compound; space group; method; G_Hill [GPa]; Young's modulus E in the Hill approximation [GPa]; elastic stiffness coefficient c11 [GPa]; elastic stiffness coefficient c12 [GPa]; elastic stiffness coefficient c44 [GPa]; Poisson's ratio (Hill)
cubic Ba₂ScAsO₆; Fm3̄m; SevenNet-0 (machine-learned potential); 84.52; 211.7; 232.5; 97.49; 98.24; 0.252